First-principles data

| Crystal | Space group | System | Functional | net spin moment [Bohr magnetons per atom] |
|---|---|---|---|---|
| NiTiCl6 | R3 | isolated sheet, 1 layer | LDA | 0.2 |